We ran LDA on InAgTi₂(110) surface (P4mm) (slab thickness = 9.3 Å) and found that its surface energy is 1.46 J/m2.
We ran PBE on the (0001) surface of corundum-type In2O3 (R-3c) (9.7 Å film) (remark: doubtful: it includes the strain energy of another functional's geometry) and found that its surface energy is 1.11 J/m2.
When Al₂CuAg(112̄0) surface (R3m) (slab thickness = 4.3 Å) is calculated with SevenNet-0 (machine-learned potential), the surface energy is 1.03 J/m2.
When the (010) surface of RuCoCuAl3 (Amm2) (4.1 Å film) is calculated with PBEsol (remark: doubtful: it includes the strain energy of another functional's geometry), the surface energy is 2.10 J/m2.
When Cu₃Ni(112̄0) surface (R3̄m) (slab thickness = 3.7 Å) is calculated with r2SCAN (remark: doubtful: it includes the strain energy of another functional's geometry), the surface energy is 2.07 J/m2.
When the (010) surface of LiCoF4 (P21/c) (7.2 Å film) is calculated with PBE (remark: not the ground state; doubtful), the surface energy is 0.25 J/m2.
We ran PBE on Al₂CuRu(110) surface (P4/mmm) (slab thickness = 6.4 Å) (remark: doubtful: it includes the strain energy of another functional's geometry) and found that its surface energy is 1.55 J/m2.
When ordered Al₀.₅Ga₀.₅P(112̄0) surface (P3m1) (slab thickness = 9.7 Å) is calculated with PET-OMat-S (machine-learned potential), the surface energy is 0.74 J/m2.